{"formula": "Y3Sb5O12", "sg": "No. 99", "xc": "r2SCAN", "bulk modulus B [GPa]": 62}
{"formula": "K2BiInS4", "sg": "No. 13", "xc": "r2SCAN+rVV10", "formation energy from the elements [eV per atom]": -1.04}
{"formula": "Cs4TlPb2BiF12(10-14) slab", "sg": "No. 148", "xc": "HSE06, as a correction to r2SCAN", "remark": "from the mean of two faces 0.6 eV apart", "ionisation potential at the HSE06 level [eV]": 5.09, "EA (HSE06) [eV]": 0.45}
{"formula": "Sr3Sb2O", "sg": "No. 189", "xc": "r2SCAN", "average volume per atom [Å^3/atom]": 29.3}